Task: estimate the HSE06 result for KMnBiCl6 (potassium manganese bismuth chloride) [P312] (ferromagnetic (10-10) planes stacked antiferromagnetically).
Answer: net spin moment 0.00 Bohr magnetons per atom

Task: estimate the SCAN+rVV10 result for intermetallic RuNi2Pt2Pd [P4/mmm] ((001) biaxial strain, ε = -2%).
Answer: net spin moment 0.37 Bohr magnetons per atom

Q: What does MVS give for WV2Se4Te2 [P3m1] (moments aligned ferromagnetically)?
A: The net spin moment is 0.22 Bohr magnetons per atom.

Task: estimate the AM05 result for Mn4HgGaC2 (manganese mercury gallium carbide) [P-6m2] (moments aligned ferromagnetically).
Answer: net spin moment 0.97 Bohr magnetons per atom

Task: estimate the PBEsol result for Ru3Co3Ni [I4mm] (-4.5% biaxial strain in the (001) plane, other dimensions held) (remark: doubtful: the cells may be in different spin or electronic states, so their differences needn't come from the stated change).
Answer: net spin moment 0.09 Bohr magnetons per atom

Q: What does PBEsol give for BaCa5Ir2O12 [P1]?
A: The net spin moment is 0.30 Bohr magnetons per atom.

Task: estimate the PBEsol result for Cs2NiRhS4 [P2/c] (-1% uniaxial strain along [010]).
Answer: net spin moment 0.12 Bohr magnetons per atom

Q: What does PBE+U give for Fe2As2O7 [C2/m]?
A: The net spin moment is 0.00 Bohr magnetons per atom.

Q: What does HSE06 give for intermetallic MoCo [R-3m] (remark: not the ground state)?
A: The net spin moment is 0.96 Bohr magnetons per atom.

Q: What does r²SCANh give for Li2NiBr5 (lithium nickel bromide) [Cm]?
A: The net spin moment is 0.00 Bohr magnetons per atom.

Task: estimate the r²SCAN+rVV10 result for SnVS3Se [Pm].
Answer: net spin moment 0.17 Bohr magnetons per atom

Task: estimate the PBEsol result for intermetallic CrAu5 [C2/m] (uniaxial strain ε = +2% along [001]).
Answer: net spin moment 0.00 Bohr magnetons per atom